Calculated properties

- WMoSSe3 (P2_1/m), isolated sheet, 1L: HISS (remark: doubtful) conduction band minimum below the vacuum level 3.87 eV
- BiAlO3 (Pcca), (001)-oriented surface, 19.6 Å thick film: DFT (LDA) conduction band minimum below the vacuum level 3.96 eV